Calculations on a single Rh adatom on Mo(100) with DFT-PBEsol yield an energy change on swapping places with a surface atom of -0.169 eV.

Calculations on C replacing one Se atom in isolated 1L puckered GeSe with DFT-HSE06 (remark: such sites, shapes and spins missed their lab check) yield a M_tot (spin only, q = -2) of 0.0 Bohr magnetons, a C–Ge bond length to the nearest neighbor (q = -2) of 1.93 Å and a Bader partial charge on the C atom, cell charge -2 of -1.60 e.

Calculations on a top Hf atom (originally bonded to 6 O) carrying 3 Me2amd (the surface has 3 H on its O atoms; Me2amd = N,N'-dimethylacetamidinate) on clean (1̄11)-oriented slab of monoclinic HfO₂ (periodic surface cell, 1.31 nm² in area) with r2SCAN+rVV10 (remark: a state may be metastable; crowded by its periodic images) yield a Bader atomic charge of Hf of 2.67 e, a total ligand charge by Bader partitioning of -1.95 e, an outward relaxation of the Hf atom of 1.65 Å, a shortest Hf-surface bond distance, d_min of 2.00 Å and a number of surface bonds retained by the Hf atom of 3.

Calculations on O interstitial defect in amorphous InGaZnO₄, cooling rate = 270 K/ps (at a site where it rests at charge 0 as a peroxide ion, with O bonded to Ga at 1.98 Å, Ga at 2.12 Å, and O bonded to In at 2.09 Å, In at 2.22 Å) with DFT-HSE06 (remark: a learned potential made the glass; not checked against measurements, and a related check on crystals missed; one site in one model) yield an E(0/2-) - E_VBM of 1.07 eV.

With DFT-HSE06, we obtain for an Ag atom occupying a Ti lattice site (Ag_Ti) in rutile titanium(IV) oxide (remark: less sure for a partly filled d or f shell; the host's gap is unsure) an E(-/2-) - E_VBM of 1.22 eV, an E_CBM - E(-/2-) of 2.19 eV, an E(2-/3-) - E_VBM of 1.82 eV and an E_CBM - E(2-/3-) of 1.58 eV.

With harmonic transition-state theory on r2SCAN+rVV10//rev-vdW-DF2, we obtain for the reaction of adsorbed MoO(NH₂)(OH) with adsorbed H to produce adsorbed MoO(NH₂) and H₂O on the Mo/N-terminated (001) surface of β-Mo₂N (remark: the same calculation in rev-vdW-DF2 missed its lab check on barriers; the saddle is only one stage's, and another may be higher; a much lower path may exist; DFT didn't follow the whole path) a log10 of the forward rate constant in s⁻¹ at 200 °C, per site at unit coverages of -7.2, a log10 of the forward rate constant in s⁻¹ at 300 °C, per site at unit coverages of -3.7, a log10 of the forward rate constant in s⁻¹ at 400 °C, per site at unit coverages of -1.3 and a log10 kb (s⁻¹ per site, unit coverages) at 300 °C of 3.2.

With rev-vdW-DF2//r2SCAN+rVV10, we obtain for the reaction O-H* + Hf(NEtMe)4 → O-Hf(NEtMe)3* + HNEtMe (Hf(NEtMe)4 = tetrakis(ethylmethylamido)hafnium) at a full inhibitor layer of butylphosphonic acid (bound by BuPO3H2 + OH* → PC4H10O3* + H2O; 3.3 per nm²), less one molecule per cell, on a-HfO₂ (6.7 OH/nm²) (1.19 nm² of surface per supercell) (remark: not checked against measurements; one patch of a glass that a learned potential made) an apparent activation energy relative to the separated reactants of -0.72 eV, an activation barrier from the adsorbed state of 0.44 eV, a ΔETS, inhibited minus uninhibited surface, each at its best site of 1.04 eV, an energy change of reaction from isolated reactants to adsorbed products of -0.77 eV and a reaction energy including product desorption, relative to the separated reactants of -1.25 eV.

Calculations on one impact of a neutral 15 eV He atom on bare W(100) (incident along the normal, on a line that passes 0.53 Å from W at the top and 1.73 Å from W 1.5 Å below the top, slab at 0 K, depths below the host's highest atom, negative above it) with r2SCAN molecular dynamics (remark: one trajectory, not a mean) yield a potential energy change ΔV at 14.3 fs along the trajectory of 1.66 eV, a potential energy change ΔV at 16.9 fs along the trajectory of 1.01 eV, a potential energy change ΔV at 22 fs along the trajectory of 0.38 eV, a potential energy change ΔV at 24.5 fs along the trajectory of 0.24 eV, a potential energy change ΔV at 27 fs along the trajectory of 0.19 eV and a potential energy change ΔV at 32 fs along the trajectory of 0.23 eV.

Calculations on a Ga atom (bonded to 4 O at 1.84 to 1.88 Å) in amorphous indium gallium zinc oxide with an atomic ratio of In:Ga:Zn = 1:2:1 (defect-free, melt-quenched sample 1) with LAK on r2SCAN geometries (remark: such values missed their lab check; a learned potential made the glass) yield a ⁷¹Ga C_Q of 12.7 MHz.

With ωB97M-V/SMD//B3LYP-D4, we obtain for Si-H oxidation of Si(OH)₂F-H by HO₂⁻(aq) (extra explicit H2O: 3, etchant: 1 mol/L, reaction type: multistep oxidation) (remark: this method missed its lab check; probably too high, as this functional overestimates saddles with a long O-O bond) a Gibbs free energy of activation ΔG‡ at 25 °C for the greatest climb from the reactants or any previously reached minimum of 70.2 kJ mol⁻¹, a base-10 logarithm of the per-bond Eyring rate in s⁻¹ at 25 °C and an etchant concentration of 1 mol L⁻¹ of 0.5 and a log10 of the dilute-limit bimolecular TST rate constant per bond in M⁻¹ s⁻¹ at 25 °C of 5.1.

With transition-state theory on rev-vdW-DF2//r2SCAN+rVV10, we obtain for the reaction Ru(tmm)(CO)3 → Ru(tmm)(CO)2* + CO (Ru(tmm)(CO)3 = tricarbonyl(trimethylenemethane)ruthenium) at a full inhibitor layer of 2,2,6,6-tetramethyl-3,5-heptanedione (enol) (bound by Hthd + OH* → C11H19O2* + H2O; 1.4 per nm²), less one molecule per cell, on a-SiO₂ (4.1 OH/nm²) (lateral cell area 1.45 nm², under 10 Pa of gas) (remark: not checked against measurements; from a constrained structure, not a true saddle; one patch of a glass that a learned potential made; the constraint may raise the top; the slab has a lower form; with estimated vibrations) a log10 of the surface reaction rate constant relative to the adsorbed state, k in s⁻¹, T = 250 °C of -9.8.

With HSE06 on r2SCAN geometries, we obtain for an O atom (bonded to 2 In, 1 Ga and 2 Zn; to 2 In, 1 Ga and 1 Zn without the defect; 2.86 Å from the defect) at interstitial H (charge -1; as H on metal; nearest metals Ga at 1.6 Å, Zn at 2.1 Å, In at 3.1 Å, Zn at 3.2 Å and In at 3.3 Å) in amorphous indium gallium zinc oxide with an atomic ratio of In:Ga:Zn = 3:1:2 (remark: such values missed their lab check; a learned potential made the glass; usually not the lowest form at this charge; includes a lasting rearrangement of the glass) a ¹⁷O quadrupolar coupling constant C_Q of -3.82 MHz.

Calculations on an O atom (bonded to 1 In and 3 Zn; 3.72 Å from the defect) at interstitial H (charge +1; as a hydroxyl; nearest metals Zn at 2.3 Å, In at 2.6 Å, In at 2.6 Å, Zn at 2.6 Å and In at 2.9 Å) in amorphous In-Zn oxide (In:Zn = 2:1) with HSE06 on r2SCAN geometries (remark: such values missed their lab check; a learned potential made the glass) yield a ¹⁷O quadrupolar coupling constant C_Q of 2.05 MHz.

Calculations on a Ga atom (bonded to 4 O at 1.83 to 1.88 Å) in amorphous In-Ga oxide (In:Ga = 3:1) (defect-free, quenched sample 4) with r2SCAN with semicore states (remark: such values missed their lab check; a learned potential made the glass) yield a ⁷¹Ga C_Q of 15.3 MHz.

With LDA on r2SCAN+rVV10 geometries, we obtain for an orthorhombic (Pca2_1) HfO₂(001) ferroelectric capacitor with Nb(110) electrodes at zero bias (8-cation-plane slab, niobium in the bcc structure strained in plane to fit the ferroelectric, abrupt interfaces, no domain walls, polarization taken relative to the cubic CaF2-type phase) (remark: the same calculation in r2SCAN+rVV10 missed its lab check; includes any change in the interface's bonding) an n-type Schottky barrier for P away from the electrode relative to P toward it of -0.24 eV.

With DFT (LDA), we obtain for Sr-site co-doped Ruddlesden-Popper Sr₂TiO₄ (1 La + 1 Na per 4-formula-unit cell) (lowest arrangement found, stress-free, space group Cm, the ideal Ruddlesden-Popper cell's axes a ≤ b, single domain at 0 K and fixed strain) (remark: the same calculation in r2SCAN+rVV10 missed its lab check; the cell is polar, so this may be a frozen ferroelectric's response) an isotropic average of the static dielectric tensor of 46.1, an εs along a of 62.3, a static relative permittivity along the b axis of 57.6 and a c-axis static dielectric constant of 18.5.

With DFT-r2SCAN, we obtain for a Ni atom occupying an In lattice site (Ni_In) in bixbyite diindium trioxide (on In bonded to 6 O at 2.18 Å on average, magnetization 0 μB per cell at charge +1 and 1 μB per cell at charge 0) (remark: this method missed its lab check) an E(+/0) - E_VBM of 0.95 eV and an E_CBM - E(+/0) of 0.72 eV.

With HSE06 ΔSCF on r2SCAN+rVV10 geometries, we obtain for an In atom (bonded to 3 C and N) of gaseous (3-dimethylaminopropyl)dimethylindium (InMe2(dmp)) (single molecule in vacuum) (remark: its lab check passed, but lacked some of these elements) a core-level shift (CLS) of In 3d5/2 relative to indium coordinated by 3 C in a free trimethylindium molecule of -1.33 eV.

With B2GP-PLYP-D3(BJ)//ωB97X-D3(BJ), we obtain for the gas-phase ion-pair formation e⁻ + Ru(CNMe) → Ru⁺ + CNMe⁻ (as loosely held pieces) + e⁻ (CNMe: methyl isocyanide) (remark: not checked against measurements; an atom's spin-orbit lowering may be too small) a 0 K thermochemical limit for the reaction of 9.32 eV.

Calculations on the gas-phase dissociation BMe(NH2)2⁺ → B(NH2)2⁺ + CH3 with ωB97M-V//ωB97X-D3(BJ) (remark: not checked against measurements) yield a ΔE_diss(0 K) of 1.09 eV.

With r2SCAN-D4//PBE0-D3(BJ), we obtain for the gas-phase reaction Ge(OEt)4 + NH3 → Ge(NH2)(OEt)3 + EtOH (remark: not checked against measurements; the barrier from the reactants' complex may be much higher) a HTS − ΣH(separated reactants) at 298 K, one step of 58.5 kJ mol⁻¹.

With HSE06 ΔSCF on r2SCAN geometries, we obtain for the nearest metal to an H on metal at an O vacancy holding one H (charge +1) in Ga-Zn-O in the amorphous phase (Ga:Zn at. ratio 5:1) (remark: not checked against measurements; a learned potential made the glass; some sites include a lasting rearrangement of the glass) a 1-standard-deviation spread of the Ga 2p XPS chemical shift over the 6 sites at which that atom is gallium of 0.21 eV.

With transition-state theory on optB88-vdW//r2SCAN+rVV10, we obtain for MoO2Cl2 adsorbed on a full inhibitor layer of (dimethylamino)trimethylsilane (bound by SiMe3(NMe2) + H* → SiC3H9* + C2H7N; 2.7 per nm²), less one molecule per cell, on a-Al₂O₃ (7.2 OH/nm²) (1.11 nm² of surface per supercell) (remark: not checked against measurements; one patch of a glass that a learned potential made; the slab has a lower form; with estimated vibrations) an Arrhenius Ea for molecular desorption at 400 °C of 1.48 eV, a lg(k_des/s⁻¹), molecular desorption, T = 250 °C of 3.1, a lg(k_des/s⁻¹), molecular desorption, T = 400 °C of 6.3 and a lg(k_des/s⁻¹), molecular desorption, T = 550 °C of 8.3.

With transition-state theory on r2SCAN+rVV10 (no better than guessing on published processes), we obtain for the initial uptake of tetrakis(ethylmethylamido)hafnium with no inhibitor on native tungsten oxide, modeled as amorphous WO₃ with 4.1 OH groups per nm², relative to amorphous SiO₂ with 4.1 OH groups per nm² (p_precursor = 10 Pa) (remark: this method missed its lab check on sticking probabilities; first steps on ideal surfaces, not a film's selectivity; one patch of a glass that a learned potential made; the slab has a lower form; this approach missed its lab check on selectivity; uptake on SiO2 may be too high; uptake on oxidised W may be too high) a base-10 logarithm of the oxidized-W-to-SiO₂ uptake rate ratio at 150 °C of 0.0, a base-10 logarithm of the oxidized-W-to-SiO₂ uptake rate ratio at 250 °C of 0.0 and a base-10 logarithm of the oxidized-W-to-SiO₂ uptake rate ratio at 350 °C of 0.0.

With B2GP-PLYP-D3(BJ)//ωB97X-D3(BJ), we obtain for gaseous SeHI (name: hydridoiodoselenium) (remark: not checked against measurements; probably a little low, as the bonds to iodine come out too short) a vertical electron affinity of 0.77 eV and an anion vertical detachment energy of 2.68 eV.

Calculations on butanal adsorbed on TiN(111), with a full layer of O in the places of the next N (coverage 1.08 per nm², intact) with r2SCAN+rVV10 (remark: an idealized termination; a bond of the surface opens) yield a q_ads (Bader, net) of -0.06 e and a change in work function on adsorption (ΔΦ) of -2.15 eV.

Calculations on the gas-phase release of a singly charged bromine cation from SiCl₃Br⁺ to form SiCl₃ with ωB97M-V//ωB97X-D3(BJ) (remark: not checked against measurements) yield a ΔE_diss(0 K) of 4.83 eV.

Calculations on Ni(PF₃)₄(ads) on (Al,Ni)-terminated NiAl(110) with preadsorbed Al (12.2 nm⁻²) (slab area 1.64 × 10⁻¹⁴ cm² per cell) with optB88-vdW//rev-vdW-DF2 (remark: the same calculation in rev-vdW-DF2 missed its lab check on clean surfaces) yield an E_ads (negative if bound) of -0.65 eV and an adsorption energy difference from the bare surface (positive if weaker) of -0.02 eV.

Calculations on the gas-phase reaction Hf(NH2)(OMe)3 → Hf(NH2)(OMe)2 + OMe with PBE0-D3(BJ) (remark: not checked against measurements) yield a bond dissociation energy at 298 K (as an enthalpy) of 462.4 kJ mol⁻¹ and a reaction entropy change at 298 K, 1 bar of 163 J/(mol K).

With LAK + Boltzmann transport with a constant mean free path, we obtain for Pb1 Pt1 [P6₃/mmc] (r2SCAN-relaxed structure) (remark: the same calculation in r2SCAN missed its lab check; the mean Hall coefficient's sign depends on the scattering that is assumed) a 295 K ordinary Hall coeff. (low field, B along a, − for electrons, + for holes) of -0.450 ×10⁻¹⁰ m³/C, an ordinary weak-field Hall coefficient at 295 K with the field along the c axis (negative for electron-like carriers) of -0.794 ×10⁻¹⁰ m³/C and a direction-averaged initial slope dρ_H/dB of the ordinary Hall resistivity at 295 K (negative if electron-like) of -0.565 ×10⁻¹⁰ m³/C.

With HISS, we obtain for As on Si's site next to a vacancy of C in 4H-SiC [P63mc] (on the hexagonal site of Si and the quasi-cubic site of C, net spin 1 μB at charge 0 and 0 μB at charge -1) (remark: such values missed their lab check) a vertical emission energy for radiative electron capture at charge state 0 of 0.26 eV, a vertical electron photoionization energy of the defect in charge state -1 of 1.50 eV, a classical (Franck-Condon) emission energy for radiative hole capture at charge -1 of 2.18 eV and a Franck-Condon photoionization energy for hole release from charge 0 of 3.42 eV.

With rev-vdW-DF2, we obtain for PF₃ on O/Ru(0001) at an O precoverage of 7.5 atoms/nm² (slab area 1.59 × 10⁻¹⁴ cm² per cell) (remark: this method missed its lab check on clean surfaces; the clean surface's cell may differ in width) an adsorption energy difference from the bare surface (positive if weaker) of 0.19 eV.